- silicon (Si) (No. 227), mode I cleavage on (211), faces terminated by complementary parts of a single atomic layer: r2SCAN+rVV10 on r2SCAN geometries (remark: not checked against measurements; may depend on the slab's thickness; the slab may have begun to change phase, so it may depend on the thickness) relaxed work of separation W_sep in the 1×1 surface cell (both surfaces combined) 3.60 J m⁻²
- copper (Cu) (No. 225), (111) cleavage through a layer of substitutional Ge on Cu sites, Ge coverage 4.52 atoms nm⁻² or 1 per 4 primitive 1×1 cells, no net cell charge, cleavage through a 2.06 Å interlayer gap: r2SCAN+rVV10 on r2SCAN geometries (remark: not checked against measurements) relaxed W_sep (total for the two surfaces) 3.09 J m⁻²
- aluminum (Al) (No. 225), (111) cleavage through a layer of substitutional Pb on Al sites, Pb coverage 3.63 atoms nm⁻² or 1 per 4 primitive 1×1 cells, no net cell charge, cleavage through a 2.30 Å interlayer gap: RPBE on rescaled r2SCAN geometries (remark: not checked against measurements) relaxed W_sep (total for the two surfaces) 0.434 J m⁻²
- nickel monoaluminide (NiAl) (No. 221), mode I cleavage on (211), stepped cleavage surface, 4.95 Å × 8.09 Å surface cell: PBEsol on rescaled r2SCAN geometries (remark: not checked against measurements) relaxed cleavage energy (sum over both faces, most stable structure found in r2SCAN) 4.22 J m⁻²
- hafnium disilicide (HfSi2) (No. 63), mode I cleavage on (001), C49 structure, axes c < a < b, cut between atomic planes 1.82 Å apart, with Hf and Si outermost on both sides: PBEsol on rescaled r2SCAN geometries (remark: not checked against measurements) relaxed work of separation W_sep in the 1×1 surface cell (both surfaces combined) 3.35 J m⁻², unrelaxed cleavage energy (total for both faces) 3.66 J m⁻², ideal cleavage strength (rigid separation, estimated at the opening where the r2SCAN stress peaks) 31.2 GPa
- lead telluride (PbTe) (No. 225), mode I cleavage on (110), interlayer spacing 2.31 Å at the cut, mixed Pb/Te termination on both faces: DFT (r2SCAN) (remark: not checked against measurements) relaxed work of separation W_sep in the 1×1 surface cell (both surfaces combined) 0.727 J m⁻², unrelaxed cleavage energy (total for both faces) 0.951 J m⁻², theoretical cohesive strength for rigid-block separation 5.49 GPa, opening displacement at peak traction 0.66 angstrom, unrelaxed work of separation per bond broken 0.45 eV
- titanium nitride (TiN) (No. 225), mode I cleavage on (110), stepped cleavage surface, 4.23 Å × 5.98 Å surface cell: RPBE on rescaled r2SCAN geometries (remark: not checked against measurements) relaxed cleavage energy (sum over both faces, most stable structure found in r2SCAN) 3.36 J m⁻²
- LiNbO3 (R3c), cleavage on the (11-20) plane, LiNbO3-type structure, a corrugated cut whose sides interlock by 0.73 Å, with O outermost on both sides: HSE06 on r2SCAN geometries (remark: not checked against measurements; a lower structure may be missing) relaxed work of separation W_sep in the 1×1 surface cell (both surfaces combined) 2.06 J m⁻²
- silicon carbide (SiC) (No. 216), mode I cleavage on (111), split across an interplanar gap of 1.89 Å, exposing silicon on one face and carbon on the opposite face: DFT (r2SCAN) (remark: not checked against measurements; may depend on the slab's thickness) relaxed work of separation W_sep in the 1×1 surface cell (both surfaces combined) 6.95 J m⁻², unrelaxed cleavage energy (total for both faces) 7.48 J m⁻², unrelaxed work of separation per bond broken 3.84 eV
- Bi (R-3m), cleavage on the (01-12) plane, A7 structure, cut between atomic planes 3.07 Å apart: r2SCAN+rVV10 on r2SCAN geometries (remark: not checked against measurements; may depend on the slab's thickness) relaxed work of separation W_sep in the 1×1 surface cell (both surfaces combined) 0.801 J m⁻²
- Co (P63/mmc), cleavage on the (0001) plane, cut between atomic planes 1.98 Å apart: RPBE on rescaled PBEsol geometries (remark: not checked against measurements) relaxed work of separation W_sep in the 1×1 surface cell (both surfaces combined) 3.78 J m⁻², unrelaxed cleavage energy (total for both faces) 3.86 J m⁻², ideal cleavage strength (rigid separation, estimated at the opening where the PBEsol stress peaks) 28.7 GPa
- lithium fluoride (LiF) (No. 225), mode I cleavage on (110), interlayer spacing 1.41 Å at the cut, mixed Li/F termination on both faces: r2SCAN+rVV10 on r2SCAN geometries (remark: not checked against measurements) relaxed work of separation W_sep in the 1×1 surface cell (both surfaces combined) 2.14 J m⁻², unrelaxed cleavage energy (total for both faces) 2.34 J m⁻², ideal cleavage strength (rigid separation, estimated at the opening where the r2SCAN stress peaks) 16.0 GPa
- Nb (Im-3m), cleavage on the (110) plane, cut between atomic planes 2.34 Å apart: PBEsol on rescaled r2SCAN geometries (remark: not checked against measurements) relaxed work of separation W_sep in the 1×1 surface cell (both surfaces combined) 4.62 J m⁻², unrelaxed cleavage energy (total for both faces) 4.71 J m⁻², ideal cleavage strength (rigid separation, estimated at the opening where the r2SCAN stress peaks) 26.6 GPa
- Mo (Im-3m), cleavage on the (111) plane, cut between atomic planes 0.91 Å apart: PBEsol on rescaled r2SCAN geometries (remark: not checked against measurements) relaxed work of separation W_sep in the 1×1 surface cell (both surfaces combined) 6.69 J m⁻², unrelaxed cleavage energy (total for both faces) 7.50 J m⁻², ideal cleavage strength (rigid separation, estimated at the opening where the r2SCAN stress peaks) 43.1 GPa
- RuAl (Pm-3m), cleavage on the (100) plane, cut between atomic planes 1.49 Å apart, with Ru outermost on one side and Al on the other: RPBE on rescaled r2SCAN geometries (remark: not checked against measurements; may be of another magnetic state) relaxed work of separation W_sep in the 1×1 surface cell (both surfaces combined) 4.92 J m⁻², unrelaxed cleavage energy (total for both faces) 5.33 J m⁻², ideal cleavage strength (rigid separation, estimated at the opening where the r2SCAN stress peaks) 32.8 GPa
- indium (In) (No. 139), mode I cleavage on (100), body-centred tetragonal structure, cut between atomic planes 1.61 Å apart: RPBE on rescaled r2SCAN geometries (remark: not checked against measurements; in r2SCAN the structure is unstable, or nearly so, even before it's strained) relaxed work of separation W_sep in the 1×1 surface cell (both surfaces combined) 0.508 J m⁻², unrelaxed cleavage energy (total for both faces) 0.528 J m⁻², ideal cleavage strength (rigid separation, estimated at the opening where the r2SCAN stress peaks) 3.16 GPa
- AlN (P63mc), cleavage on the (01-12) plane, wurtzite structure, a corrugated cut whose sides interlock by 0.61 Å, with N outermost on both sides: PBEsol on rescaled r2SCAN geometries (remark: not checked against measurements; may depend on the slab's thickness) relaxed work of separation W_sep in the 1×1 surface cell (both surfaces combined) 7.29 J m⁻²
- Pt (Fm-3m), cleavage on the (100) plane, cut between atomic planes 1.97 Å apart: r2SCAN+rVV10 on r2SCAN geometries (remark: not checked against measurements) relaxed work of separation W_sep in the 1×1 surface cell (both surfaces combined) 4.95 J m⁻², unrelaxed cleavage energy (total for both faces) 5.02 J m⁻², ideal cleavage strength (rigid separation, estimated at the opening where the r2SCAN stress peaks) 32.5 GPa
- aluminum arsenide (AlAs) (No. 216), mode I cleavage on (110), interlayer spacing 2.01 Å at the cut, mixed Al/As termination on both faces: PBEsol on rescaled r2SCAN geometries (remark: not checked against measurements) relaxed work of separation W_sep in the 1×1 surface cell (both surfaces combined) 1.631 J m⁻², unrelaxed cleavage energy (total for both faces) 2.65 J m⁻², ideal cleavage strength (rigid separation, estimated at the opening where the r2SCAN stress peaks) 16.7 GPa
- calcium fluoride (CaF2) (No. 225), mode I cleavage on (110), fluorite-type structure, with a stepped cut in a cell of 3.84 × 10.87 Å: PBEsol on rescaled r2SCAN geometries (remark: not checked against measurements) relaxed cleavage energy (sum over both faces, most stable structure found in r2SCAN) 1.148 J m⁻²
- scandium trialuminide (Al3Sc) (No. 221), mode I cleavage on (100), L12 structure, cut between atomic planes 2.04 Å apart, with Al and Sc outermost on one side and Al on the other: r2SCAN+rVV10 on r2SCAN geometries (remark: not checked against measurements) relaxed work of separation W_sep in the 1×1 surface cell (both surfaces combined) 3.20 J m⁻², unrelaxed cleavage energy (total for both faces) 3.23 J m⁻², ideal cleavage strength (rigid separation, estimated at the opening where the r2SCAN stress peaks) 22.1 GPa
- ZrC (Fm-3m), cleavage on the (110) plane, cut between atomic planes 1.67 Å apart, with Zr and C outermost on both sides: RPBE on rescaled r2SCAN geometries (remark: not checked against measurements) relaxed work of separation W_sep in the 1×1 surface cell (both surfaces combined) 6.06 J m⁻², unrelaxed cleavage energy (total for both faces) 6.62 J m⁻², ideal cleavage strength (rigid separation, estimated at the opening where the r2SCAN stress peaks) 40.7 GPa
- gallium antimonide (GaSb) (No. 216), mode I cleavage on (110), interlayer spacing 2.17 Å at the cut, mixed Ga/Sb termination on both faces: HSE06 on r2SCAN geometries (remark: not checked against measurements) relaxed work of separation W_sep in the 1×1 surface cell (both surfaces combined) 1.074 J m⁻²
- iron (Fe) (No. 229), (110) cleavage through a layer of substitutional Sb on Fe sites, Sb coverage 4.55 atoms nm⁻² or 1 per 4 primitive 1×1 cells, no net cell charge, cleavage through a 1.97 Å interlayer gap: r2SCAN on rescaled PBEsol geometries (remark: not checked against measurements) relaxed W_sep (total for the two surfaces) 3.50 J m⁻²
- SiO2 (P3121), cleavage on the (0001) plane, α-quartz structure, cut between atomic planes 0.54 Å apart, with O outermost on both sides, reconstructed in a cell of 4.91 × 8.51 Å: HSE06 on r2SCAN geometries (remark: not checked against measurements; may depend on the slab's thickness; the slab may have begun to change phase, so it may depend on the thickness) relaxed cleavage energy (sum over both faces, most stable structure found in r2SCAN) 1.002 J m⁻²
- ruthenium monosilicide (RuSi) (No. 221), mode I cleavage on (100), stepped cleavage surface, 4.12 Å × 4.12 Å surface cell: RPBE on rescaled r2SCAN geometries (remark: not checked against measurements; may be of another magnetic state) relaxed cleavage energy (sum over both faces, most stable structure found in r2SCAN) 3.24 J m⁻²